Calculations on BaSrIn in Pnma with r2SCAN yield a nearest neighbours (Ba–In) of 3.52 Å and a nearest neighbours (Sr–In) of 3.59 Å.

With HSE06, we obtain for Cs<sub>3</sub>MgSn<sub>2</sub>Cl<sub>9</sub> in P-3m1 a calculated least direct gap of 3.14 eV, a calculated band gap with spin-orbit coupling of 3.04 eV and a calculated least direct gap with spin-orbit coupling of 3.05 eV.

Calculations on AgMnV<sub>2</sub>O<sub>7</sub> in C2 with r²SCAN+U shifted to the HSE06 gap yield a refractive index at long wavelengths of 2.31, an electronic permittivity of 5.32, a refractive index at 589 nm of 2.62, a birefringence at long wavelengths of 0.323, a birefringence at 589 nm of 0.693 and an onset of direct absorption at 1 per μm of 1.86 eV.

With r2SCAN, we obtain for K<sub>3</sub>ReO<sub>4</sub> in I-42m a r2SCAN gap without the coupling of 2.44 eV.

With HSE06, we obtain for Sc<sub>2</sub>H<sub>2</sub>Br<sub>3</sub>Cl in P3m1 a calculated least direct gap of 3.73 eV and a calculated band gap with spin-orbit coupling of 3.63 eV.

With r2SCAN, we obtain for Zn<sub>7</sub>Ga<sub>6</sub> in R-3m an interband ε2 (0.5 eV) of 212, an interband ε2 (0.75 eV) of 160, an interband ε2 (1 eV) of 115, an interband ε2 (1.25 eV) of 85, an interband ε2 (1.5 eV) of 49 and an interband ε2 (2 eV) of 21.

Calculations on PrRe<sub>2</sub> in P6<sub>3</sub>/mmc with r2SCAN (remark: 4f levels left out) yield a calculated band gap with spin-orbit coupling of 0.00 eV.

Calculations on ErK₄Se₈Tb₃ in R3̄m with r²SCAN+rVV10 yield a volume of 28.5 Å³ per atom.

Calculations on Li<sub>3</sub>Ca<sub>2</sub>TaO<sub>6</sub> in C2/m with r²SCAN shifted to the HSE06 gap yield a refractive index at long wavelengths of 1.85, an electronic permittivity of 3.41, a refractive index at 589 nm of 1.88, a birefringence at long wavelengths of 0.061, a birefringence at 589 nm of 0.064 and a Abbe number of 42.

Calculations on RbKCaCl4 in I4mm with r²SCAN+rVV10 yield an electrons per atom (filled shells, Rb 4p) of 6.0, a band centre from the valence band top (filled shells, Rb 4p) of -8.63 eV, an electrons per atom (filled shells, K 3p) of 6.0, a band centre from the valence band top (filled shells, K 3p) of -11.65 eV, an electrons per atom (filled shells, Cl 3p) of 5.8 and a band centre from the valence band top (filled shells, Cl 3p) of -0.99 eV.

With r²SCAN+rVV10, we obtain for C<sub>19</sub>H<sub>19</sub>NO in Cc an electron mass (at 18° from c) of 2.0 m_e, an electron mass (along b) of 2.9 m_e and an electron mass (at 18° from the normal to the bc plane) of 5.8 m_e.

Calculations on ScPd<sub>3</sub>In<sub>2</sub> in P-3m1 with r2SCAN yield a bulk modulus of 132 GPa.

Calculations on Eu6PoO12 in R-3 with r2SCAN yield an electrons per atom (filled shells, Eu 5d) of 1.1, a band centre from the valence band top (filled shells, Eu 5d) of -3.02 eV, an electrons per atom (filled shells, Eu 4f) of 6.2, a band centre from the valence band top (filled shells, Eu 4f) of -1.01 eV, an electrons per atom (filled shells, Po 6p) of 1.3 and a band centre from the valence band top (filled shells, Po 6p) of -5.55 eV.

With HSE06, we obtain for RbMg3CdSb3 in Pmm2 a calculated band gap of 1.19 eV.

Calculations on Zn2Mo3O8 in P63mc with r²SCAN+U yield a field gradient Vzz (Mo) of -8.06 ×10²¹ V/m², a field gradient's asymmetry (Mo) of 0.55, a quadrupole coupling size (Mo) of 4.29 MHz and a highest NQR line (Mo) of 1.22 MHz.

Calculations on Pd<sub>8</sub>TeSe<sub>2</sub> in C2/m with r2SCAN yield an interband ε2 (0.5 eV) of 57, an interband ε2 (0.75 eV) of 44, an interband ε2 (1 eV) of 37, an interband ε2 (1.25 eV) of 34, an interband ε2 (1.5 eV) of 25 and an interband ε2 (2 eV) of 17.